Task: estimate the DFT-r2SCAN result for the (50-52) symmetric tilt boundary about the [1-210] axis in hexagonal close-packed Ru (remark: this method missed its lab check).
Answer: σGB (grain boundary energy) 1.684 J m-2

Q: What does DFT-r2SCAN give for the (10-16) symmetric tilt grain boundary about the [1-210] axis in hcp Ti (remark: this method missed its lab check)?
A: The grain boundary formation energy is 0.861 J m-2 and the excess volume divided by interface area, δV is 0.06 Å.